## clean m-WO<sub>3</sub>(001) surface with an adsorbed Rh_3 cluster, most stable cluster geometry obtained, surface reaction not included
rev-vdW-DF2 results
remark: the same calculation in r2SCAN+rVV10 missed its lab check; the flat form isn't level
energy gain per atom on clustering of isolated adatoms (positive if clustering is favorable): 0.37 eV
formation energy per atom with respect to bulk metal: 2.36 eV
average binding energy per atom of the supported cluster, free-atom reference (positive = bound): 3.75 eV

## Mn_2 on Ru(0001)-(2×2)-O (0.25 ML, hcp sites), most stable cluster geometry obtained, surface reaction not included
r2SCAN+rVV10 results
remark: this method missed its lab check; rests on an intact structure that is metastable against reacting with the surface; the slab's magnetism may be an artefact
energy gain per atom on clustering of isolated adatoms (positive if clustering is favorable): 0.17 eV
adatom detachment energy (one atom, final state an isolated adatom): 0.35 eV
average binding energy per atom of the supported cluster, free-atom reference (positive = bound): 3.40 eV

## In_4 on F-terminated TiN(111), F filling every site of the next N layer, most stable cluster geometry obtained, surface reaction not included
r2SCAN+rVV10 results
remark: this method missed its lab check; an idealized termination
energy gain per atom on clustering of isolated adatoms (positive if clustering is favorable): 0.56 eV
average binding energy per atom of the supported cluster, free-atom reference (positive = bound): 1.48 eV
fragmentation energy into adsorbed clusters of 2 and 2 atoms: 1.62 eV

## 2-atom Mg cluster on the bare GaAs(110) surface, most stable cluster geometry obtained, surface reaction not included
HSE06+D3(BJ)//r2SCAN+rVV10 results
remark: the same calculation in r2SCAN+rVV10 missed its lab check
energy gain per atom on clustering of isolated adatoms (positive if clustering is favorable): -0.14 eV
adatom detachment energy (one atom, final state an isolated adatom): -0.28 eV
average binding energy per atom of the supported cluster, free-atom reference (positive = bound): 1.46 eV

## a 2-atom Pd cluster on Si(111), with one CH3 on each top Si atom, lowest form found, unreacted with the surface
DFT (PBEsol) results
remark: the same calculation in r2SCAN+rVV10 missed its lab check; may include a change of the surface itself; an atom lies within the surface; the lowest form lies wholly beneath the top layer; a much lower form may have been missed; rests on an intact structure that is metastable against reacting with the surface; a lower structure may have been missed; the heaped form may be barely stable, or a saddle; the flat form isn't level
energy gain per atom on clustering of isolated adatoms (positive if clustering is favorable): 0.04 eV
adatom detachment energy (one atom, final state an isolated adatom): 0.08 eV

## 2-atom Sb nucleus on a Cu(100) substrate, most stable cluster geometry obtained, surface reaction not included
RPBE results
remark: the same calculation in r2SCAN+rVV10 missed its lab check
energy gain per atom on clustering of isolated adatoms (positive if clustering is favorable): 0.07 eV
adatom detachment energy (one atom, final state an isolated adatom): 0.15 eV
average binding energy per atom of the supported cluster, free-atom reference (positive = bound): 3.09 eV

## a 6-atom In cluster on monolayer 1T-SnS2, lowest form found, unreacted with the surface
r2SCAN+rVV10 results
remark: this method missed its lab check; a larger cell may hold a lower, longer shape; rests on an intact structure that is metastable against reacting with the surface
energy gain per atom on clustering of isolated adatoms (positive if clustering is favorable): -0.10 eV
adatom detachment energy (one atom, final state an isolated adatom): 0.27 eV
average binding energy per atom of the supported cluster, free-atom reference (positive = bound): 2.27 eV
fragmentation energy into adsorbed clusters of 4 and 2 atoms: 0.14 eV
fragmentation energy into adsorbed clusters of 3 and 3 atoms: 0.09 eV

## 4-atom Bi cluster on the bare RuAl(110) surface, most stable cluster geometry obtained, surface reaction not included
DFT (PBEsol) results
remark: the same calculation in r2SCAN+rVV10 missed its lab check
energy gain per atom on clustering of isolated adatoms (positive if clustering is favorable): 0.10 eV
adatom detachment energy (one atom, final state an isolated adatom): 0.23 eV
average binding energy per atom of the supported cluster, free-atom reference (positive = bound): 4.30 eV
fragmentation energy into adsorbed clusters of 2 and 2 atoms: 0.18 eV

## 6-atom Mg cluster on the bare TaC(100) surface, most stable cluster geometry obtained, surface reaction not included
RPBE results
remark: the same calculation in r2SCAN+rVV10 missed its lab check; a larger cell may hold a lower, longer shape
energy gain per atom on clustering of isolated adatoms (positive if clustering is favorable): 0.67 eV
adatom detachment energy (one atom, final state an isolated adatom): 1.20 eV
formation energy per atom with respect to bulk metal: 0.01 eV
average binding energy per atom of the supported cluster, free-atom reference (positive = bound): 1.33 eV
fragmentation energy into adsorbed clusters of 4 and 2 atoms: 1.10 eV
fragmentation energy into adsorbed clusters of 3 and 3 atoms: 1.24 eV

## a 6-atom Nb cluster on bare CoSi2(111), ending in a Si-Co-Si trilayer, lowest form found, unreacted with the surface
r2SCAN+rVV10 results
remark: this method missed its lab check; a larger cell may hold a lower, longer shape
energy gain per atom on clustering of isolated adatoms (positive if clustering is favorable): -1.09 eV
formation energy per atom with respect to bulk metal: 0.31 eV
average binding energy per atom of the supported cluster, free-atom reference (positive = bound): 6.45 eV

## adsorbed copper cluster of 3 atoms on clean distorted cubic TaN(100), most stable cluster geometry obtained, surface reaction not included
RPBE results
remark: the same calculation in r2SCAN+rVV10 missed its lab check; a soft, vacancy-free slab, unlike the real crystal
energy gain per atom on clustering of isolated adatoms (positive if clustering is favorable): 0.33 eV

## 2-atom Ti cluster on the β-Si<sub>3</sub>N<sub>4</sub>(10-10) surface terminated by 4.5 NH<sub>2</sub> and 4.5 NH per nm², most stable cluster geometry obtained, surface reaction not included
HSE06+D3(BJ)//r2SCAN+rVV10 results
remark: the same calculation in r2SCAN+rVV10 missed its lab check; may include a change of the surface itself; rests on an intact structure that is metastable against reacting with the surface
energy gain per atom on clustering of isolated adatoms (positive if clustering is favorable): 0.44 eV
adatom detachment energy (one atom, final state an isolated adatom): 0.87 eV
average binding energy per atom of the supported cluster, free-atom reference (positive = bound): 1.90 eV

## a 5-atom Au cluster on Mo(110), with half a layer of O in threefold hollows (2×1), lowest form found, unreacted with the surface
RPBE results
remark: the same calculation in r2SCAN+rVV10 missed its lab check; a larger cell may hold a lower, longer shape
energy gain per atom on clustering of isolated adatoms (positive if clustering is favorable): 0.02 eV
adatom detachment energy (one atom, final state an isolated adatom): -0.10 eV
formation energy per atom with respect to bulk metal: 0.22 eV
average binding energy per atom of the supported cluster, free-atom reference (positive = bound): 2.24 eV
fragmentation energy into adsorbed clusters of 3 and 2 atoms: -0.33 eV

## clean m-ZrO<sub>2</sub>(-111) surface with an adsorbed Co_5 cluster, most stable cluster geometry obtained, surface reaction not included
DFT (PBEsol) results
remark: the same calculation in r2SCAN+rVV10 missed its lab check; rests on an intact structure that is metastable against reacting with the surface
energy gain per atom on clustering of isolated adatoms (positive if clustering is favorable): 1.80 eV
adatom detachment energy (one atom, final state an isolated adatom): 2.44 eV

## Ta_3 on single-layer MoTe<sub>2</sub>, most stable cluster geometry obtained, surface reaction not included
rev-vdW-DF2 results
remark: the same calculation in r2SCAN+rVV10 missed its lab check; rests on an intact structure that is metastable against reacting with the surface
energy gain per atom on clustering of isolated adatoms (positive if clustering is favorable): 2.36 eV
adatom detachment energy (one atom, final state an isolated adatom): 4.16 eV
formation energy per atom with respect to bulk metal: 3.67 eV
average binding energy per atom of the supported cluster, free-atom reference (positive = bound): 4.59 eV

## Zn_6 on single-layer MoS<sub>2</sub>, most stable cluster geometry obtained, surface reaction not included
r2SCAN+rVV10 results
remark: this method missed its lab check; a larger cell may hold a lower, longer shape
energy gain per atom on clustering of isolated adatoms (positive if clustering is favorable): 0.44 eV
adatom detachment energy (one atom, final state an isolated adatom): 0.77 eV
formation energy per atom with respect to bulk metal: 1.06 eV
average binding energy per atom of the supported cluster, free-atom reference (positive = bound): 0.63 eV
fragmentation energy into adsorbed clusters of 4 and 2 atoms: 1.08 eV
fragmentation energy into adsorbed clusters of 3 and 3 atoms: 0.91 eV

## a 2-atom Sb cluster on bare WC(0001), ending in W, lowest form found, unreacted with the surface
RPBE results
remark: the same calculation in r2SCAN+rVV10 missed its lab check
energy gain per atom on clustering of isolated adatoms (positive if clustering is favorable): -0.03 eV
adatom detachment energy (one atom, final state an isolated adatom): -0.05 eV
average binding energy per atom of the supported cluster, free-atom reference (positive = bound): 3.82 eV

## 4-atom Au cluster on the bare InP(110) surface, most stable cluster geometry obtained, surface reaction not included
r2SCAN+rVV10 results
remark: this method missed its lab check; rests on an intact structure that is metastable against reacting with the surface; the flat form isn't level
energy gain per atom on clustering of isolated adatoms (positive if clustering is favorable): 0.58 eV
adatom detachment energy (one atom, final state an isolated adatom): 0.72 eV
formation energy per atom with respect to bulk metal: 0.62 eV
average binding energy per atom of the supported cluster, free-atom reference (positive = bound): 3.20 eV
fragmentation energy into adsorbed clusters of 2 and 2 atoms: 0.13 eV

## a 6-atom Ru cluster on α-cristobalite SiO2(101) with 2.4 OSiMe3 and 2.4 OH per nm², lowest form found, unreacted with the surface
HSE06+D3(BJ)//r2SCAN+rVV10 results
remark: the same calculation in r2SCAN+rVV10 missed its lab check; may include a change of the surface itself; an atom lies within the surface; rests on an intact structure that is metastable against reacting with the surface; the program warned about an electronic state
energy gain per atom on clustering of isolated adatoms (positive if clustering is favorable): 2.21 eV
fragmentation energy into adsorbed clusters of 4 and 2 atoms: 4.20 eV

## a 4-atom Bi cluster on monolayer MoSe2, lowest form found, unreacted with the surface
HSE06+D3(BJ)//r2SCAN+rVV10 results
remark: the same calculation in r2SCAN+rVV10 missed its lab check
energy gain per atom on clustering of isolated adatoms (positive if clustering is favorable): 1.82 eV
average binding energy per atom of the supported cluster, free-atom reference (positive = bound): 2.41 eV
fragmentation energy into adsorbed clusters of 2 and 2 atoms: 3.20 eV

## 6-atom Sn cluster on the bare ZrN(100) surface, most stable cluster geometry obtained, surface reaction not included
RPBE results
remark: the same calculation in r2SCAN+rVV10 missed its lab check; the flat form isn't level
energy gain per atom on clustering of isolated adatoms (positive if clustering is favorable): -0.11 eV
average binding energy per atom of the supported cluster, free-atom reference (positive = bound): 2.74 eV
fragmentation energy into adsorbed clusters of 4 and 2 atoms: -0.14 eV
fragmentation energy into adsorbed clusters of 3 and 3 atoms: -0.20 eV

## a 6-atom In cluster on Rh(111), lowest form found, unreacted with the surface
RPBE results
remark: the same calculation in r2SCAN+rVV10 missed its lab check; a larger cell may hold a lower, longer shape; the program warned about an electronic state
energy gain per atom on clustering of isolated adatoms (positive if clustering is favorable): 0.01 eV
adatom detachment energy (one atom, final state an isolated adatom): -0.03 eV
average binding energy per atom of the supported cluster, free-atom reference (positive = bound): 2.88 eV
fragmentation energy into adsorbed clusters of 4 and 2 atoms: -0.02 eV
fragmentation energy into adsorbed clusters of 3 and 3 atoms: 0.02 eV

## a 2-atom Zn cluster on hydroxylated monoclinic HfO2(-111), with 2.3 terminal OH and 2.3 bridging OH per nm², lowest form found, unreacted with the surface
rev-vdW-DF2 results
remark: the same calculation in r2SCAN+rVV10 missed its lab check; a cluster changed between flat and heaped in this method; the heaped form may be barely stable, or a saddle
energy gain per atom on clustering of isolated adatoms (positive if clustering is favorable): 0.00 eV
adatom detachment energy (one atom, final state an isolated adatom): 0.01 eV
formation energy per atom with respect to bulk metal: 0.81 eV
average binding energy per atom of the supported cluster, free-atom reference (positive = bound): 0.29 eV

## 4-atom Nb cluster on the bare TiC(100) surface, most stable cluster geometry obtained, surface reaction not included
RPBE results
remark: the same calculation in r2SCAN+rVV10 missed its lab check; a cluster reacted with the surface in this method; the heaped form may be barely stable, or a saddle
energy gain per atom on clustering of isolated adatoms (positive if clustering is favorable): 0.96 eV
formation energy per atom with respect to bulk metal: 1.15 eV
average binding energy per atom of the supported cluster, free-atom reference (positive = bound): 5.23 eV
fragmentation energy into adsorbed clusters of 2 and 2 atoms: 2.09 eV

## 2-atom Ti cluster on the bare GaN(10-10) surface, most stable cluster geometry obtained, surface reaction not included
HSE06+D3(BJ)//r2SCAN+rVV10 results
remark: the same calculation in r2SCAN+rVV10 missed its lab check; the intact adatom is only metastable; rests on an intact structure that is metastable against reacting with the surface
energy gain per atom on clustering of isolated adatoms (positive if clustering is favorable): 0.28 eV
adatom detachment energy (one atom, final state an isolated adatom): 0.56 eV

## Mg_2 cluster on hydroxylated α-Al<sub>2</sub>O<sub>3</sub>(0001) with 15.3 bridging OH groups per nm², most stable cluster geometry obtained, surface reaction not included
r2SCAN+rVV10 results
remark: this method missed its lab check
energy gain per atom on clustering of isolated adatoms (positive if clustering is favorable): -0.03 eV
adatom detachment energy (one atom, final state an isolated adatom): -0.06 eV
formation energy per atom with respect to bulk metal: 1.32 eV
average binding energy per atom of the supported cluster, free-atom reference (positive = bound): 0.50 eV

## supported Pd_6 cluster on 1L HfS<sub>2</sub> (1T polytype), most stable cluster geometry obtained, surface reaction not included
r2SCAN+rVV10 results
remark: this method missed its lab check; a larger cell may hold a lower, longer shape
energy gain per atom on clustering of isolated adatoms (positive if clustering is favorable): -0.27 eV
adatom detachment energy (one atom, final state an isolated adatom): -0.50 eV
average binding energy per atom of the supported cluster, free-atom reference (positive = bound): 3.40 eV
fragmentation energy into adsorbed clusters of 3 and 3 atoms: -0.51 eV

## Co_3 cluster on the clean α-MoO<sub>3</sub>(010) surface, most stable cluster geometry obtained, surface reaction not included
r2SCAN+rVV10 results
remark: this method missed its lab check; an atom lies within the surface; may include a change of the surface itself; includes the cost of raising sunken adatoms to the surface
energy gain per atom on clustering of isolated adatoms (positive if clustering is favorable): -0.60 eV
adatom detachment energy (one atom, final state an isolated adatom): -0.80 eV

## Zn_2 cluster on the clean NiSi(010) surface, Pnma setting with b as the shortest lattice parameter, most stable isomer identified, with any surface reaction
r2SCAN+rVV10 results
remark: this method missed its lab check; it reacts with the surface, and a lower structure may well be missing; the thin slab distorts; the surface is metastable, as it has a lower form
energy gain per atom on clustering of isolated adatoms (positive if clustering is favorable): -0.03 eV
formation energy per atom with respect to bulk metal: -0.36 eV
average binding energy per atom of the supported cluster, free-atom reference (positive = bound): 2.04 eV

## 5-atom Bi nucleus on a Pt(111) substrate, most stable cluster geometry obtained, surface reaction not included
DFT (PBEsol) results
remark: the same calculation in r2SCAN+rVV10 missed its lab check; a larger cell may hold a lower, longer shape
energy gain per atom on clustering of isolated adatoms (positive if clustering is favorable): -0.42 eV
adatom detachment energy (one atom, final state an isolated adatom): -0.79 eV
average binding energy per atom of the supported cluster, free-atom reference (positive = bound): 4.37 eV
fragmentation energy into adsorbed clusters of 3 and 2 atoms: -0.78 eV

## 2-atom Nb nucleus on a Co(0001) substrate, most stable cluster geometry obtained, surface reaction not included
r2SCAN+rVV10 results
remark: this method missed its lab check
energy gain per atom on clustering of isolated adatoms (positive if clustering is favorable): -0.12 eV
adatom detachment energy (one atom, final state an isolated adatom): -0.24 eV
formation energy per atom with respect to bulk metal: 1.37 eV
average binding energy per atom of the supported cluster, free-atom reference (positive = bound): 5.39 eV

## a 3-atom Sn cluster on W(110), with half a layer of O in threefold hollows (2×1), lowest form found, unreacted with the surface
DFT (PBEsol) results
remark: the same calculation in r2SCAN+rVV10 missed its lab check
energy gain per atom on clustering of isolated adatoms (positive if clustering is favorable): 0.01 eV
adatom detachment energy (one atom, final state an isolated adatom): -0.05 eV